Computed values

formula, case, functional, remark, Fermi level above the 4H-SiC VBM at which charge states +2 and +1 have equal formation energy [eV]
O vacancy near the interface of SiO₂ on both polar faces of 4H-SiC, "2.6 Å from interface 1 on the amorphous SiO₂ side, Si-face (0001) 4H-SiC/SiO₂ interface, bonded to 2 Si atoms", HISS, one site in one model; a metastable level in HSE06; the carrier is trapped on other atoms nearby; not converged with the cell's size; the same calculation in HSE06 missed its lab check, 1.38